Computed values

At the PBEsol level, Sr2Au6In [Fm-3m] (at 1.5 GPa) shows a density of electronic states g(E) within roughly 0.2 eV on either side of the Fermi level of 0.252 states/eV per atom. According to r²SCAN+SOC, tetragonal Zr2AuAl intermetallic [I4/mmm] has a density of electronic states g(E) within roughly 0.2 eV on either side of the Fermi level of 0.895 states/eV per atom.